Crystal	Space group	System	Theory	Remark	Result
β-gallium oxide	C2/m	aluminum-silicon pair (Al(Ga)–Si(Ga)), charge +1, at a 6-fold site of Ga and a 4-fold site of Ga, Cs symmetry, local vibrational mode: the 2nd highest of 4	DFT-r2SCAN	its lab check passed, but had no case like this	harmonic wavenumber 881 cm-1; harmonic wavenumber (³⁰Si in place of ²⁸Si at the defect's Si) 869 cm-1
unpassivated GaAs(110) surface	-	etch step COF2(g) → COF (on 1 As) + F (on 1 Ga) (COF2 breaking its C-F bond), simulation box with 1.35 nm² in-plane area	r2SCAN+rVV10	its k-points omit Γ, so the gap may be too wide	highest occupied level of the slab (before the step, relative to vacuum) -5.54 eV; lowest unoccupied level of the slab (before the step, relative to vacuum) -3.86 eV
interstitially incorporated Ag in amorphous Al3O3N	-	ground-state site in each structural model, averaged over models	DFT-r2SCAN	not checked against measurements; a learned potential made the glass	transition level above valence band (+1/-1) 2.82 eV
gas-phase dissociative electron attachment e⁻ + BMe2(CH2Ph) → BMe2⁻ + CH2Ph	-	-	r2SCAN-D4//ωB97X-D3(BJ)	not checked against measurements	thermochemical threshold energy at 0 K 3.67 eV
pristine Ta(110)	-	As atom (bonded to 4 Ta of the surface) of reacted AsH3 (split into As (on Ta) and 3 × H (on Ta)), 0.81 nm⁻² coverage	r2SCAN on r2SCAN+rVV10 geometries	other products may be lower	Bader charge of As (ground state) -0.95 e; Bader charge of As (with the core hole, counting its charge) -0.97 e; adsorbate's gain of Bader electrons with the core hole (which overstates the charge transfer) 1.02
Ti(CH3)Cl3/Si2Cl6/H2 thermal ALD of TiSi2 on Si/Ti-terminated C54-TiSi2(131) (a < b < c axes)	-	doses: 10 Pa for 2 s then 100 Pa for 10 s then 100 Pa for 10 s, with 5 s purges	a mean-field microkinetic model on rev-vdW-DF2 (worse than guessing on published processes)	this model missed its lab check; depends on steps whose barriers are unknown; growth from the precursor alone may be false; the model has no sink for the precursor's carbon, so any that stays limits growth; saturation is unsure, as dense layers rebuild the surface; by-products leave only because the model's crowding weakens their binding; self-limited growth, off the film's composition	net Si growth per cycle (400 °C) 1.8 atoms/nm²; net Ti growth per cycle (400 °C) 1.6 atoms/nm²
diffusion of Cl along the boundary of a Σ7 (321)[-111] symmetric tilt bicrystal of fcc Ir	-	-	RPBE	the same calculation in r2SCAN missed its lab check	energy of the substitutional Cl above the most stable state of Cl there 0.02 eV; energy of the pair of substitutional Cl and a vacancy on Ir sites above the most stable state of Cl there 0.00 eV
amorphous oxide with a metal composition of In:Ga:Zn = 3:2:1	-	interstitial H (charge -1)	DFT-r2SCAN	not checked against measurements; a learned potential made the glass; with the core hole its sign may differ; some sites aren't minima in HSE06; some sites include a lasting rearrangement of the glass; most sites probably have a lower form	scatter (1σ) of the initial-state O 1s binding-energy shift (among 32 sites, each averaged over the O within 4 Å of the defect, relative to the same atoms without it) 0.07 eV
wurtzite GaN	P63mc	Fe on Ga's site next to a vacancy of Ga, net spin 3 μB at charge +1 and 2 μB at charge 0	DD-r2SCAN	the spin is unsure; may be a broken-symmetry spin state	mass-weighted displacement ΔQ between the charge states (+1/0) 1.82 amu^½ Å; largest displacement of an atom between the charge states (+1/0) 0.18 Å
C substituting for O, with F added, near the a-Al2O3/a-InGaZnO4 interface	-	distance from interface 1 into the amorphous InGaZnO4: 1.2 Å	HISS	one site in one model; includes a wider rearrangement of the stack; an unsure charge correction; its depth differs with its charge; not checked against measurements	binding energy (positive if bound) relative to a free F atom (Fermi level at the VBM of amorphous InGaZnO4) 1.69 eV; binding energy (positive if bound) relative to a free F atom (Fermi level at mid-gap of amorphous InGaZnO4) 3.47 eV
reaction Rh(MeCp)(chd)* + O* → Rh(cyclo[C(CH2)CHCHCHCH])(chd)* + OH* on Rh(211) precovered with 7.9 O per nm²	-	1.78 nm² cell, chd: 1,3-cyclohexadiene	r2SCAN+rVV10//rev-vdW-DF2	the same calculation in rev-vdW-DF2 missed its lab check on clean surfaces' barriers; the layer rearranges into a higher form than its reference, and a lower one may exist; the slab's lower magnetic state isn't used; it binds differently on the clean surface; the clean surface's cell may differ in width	energy of the transition state less that on the clean surface, both relative to the gas 2.74 eV
amorphous oxide with a metal composition of In:Ga:Zn = 1:1:2	-	O atom (bonded to 3 In; 3.54 Å from the defect) at interstitial H (charge -1; as H on metal; nearest metals Ga at 1.7 Å, In at 1.9 Å, Zn at 2.8 Å, Zn at 2.9 Å and Zn at 3.2 Å)	DFT-r2SCAN	not checked against measurements; a learned potential made the glass; usually not the lowest form at this charge; without the cell's charged background, about 0.2 eV higher per unit of positive charge; with the core hole its sign may differ	initial-state O 1s binding-energy shift (relative to its element's mean in the defect-free film) -0.15 eV; initial-state O 1s binding-energy shift (relative to the same atom without the defect) -0.04 eV
amorphous As2Se3	-	reaction As-As + HF → As-F + H-As of one molecule with one As-As bond, lowest found in a search over such bonds	rev-vdW-DF2 on r2SCAN+rVV10 geometries	barely checked against measurements; a learned potential made the glass; probably about 0.2 eV too low, to judge by coupled cluster on molecules	transition-state energy (relative to the free gas and the empty glass) 0.73 eV
β-Si3N4(0001) with NH2 and NH coverages of 6.0 and 6.0 nm⁻²	-	band of the N-H stretch of weakly hydrogen-bonded NH bonded to two Si (one mode per cell) at the reacting site after the step Ru(chd)(CO)3 → Ru(chd)(CO)2* + CO (chd = 1,3-cyclohexadiene), computational cell 1.5 nm² in area	rev-vdW-DF2	such values missed their lab check in r2SCAN+rVV10; the product may have lower forms	harmonic wavenumber 3346 cm-1
Si vacancy plus added H near the amorphous SiO2/amorphous InGaZnO4 interface	-	distance from interface 1 into the amorphous SiO2: 1.8 Å	DFT-HSE06	one site in one model	net spin moment (charge state -1) 0.00 μB; length of the H atom's shortest bond, to O (charge state -1) 0.985 Å; intrinsic atomic orbital (IAO) charge of the H atom (charge state -1) 0.40 e
diniobium nitride	P-31m	potassium diffusing by the vacancy mechanism, substitutional on the Nb site, paired with V_Nb	RPBE on r2SCAN geometries	not checked against measurements; activation energies built on it missed their lab check	migration barrier (within the (001) plane) 4.34 eV; upper bound on the migration barrier (in all three dimensions) 4.57 eV; top of the highest hop in which the guest moves (above the lowest guest-vacancy pair) 3.79 eV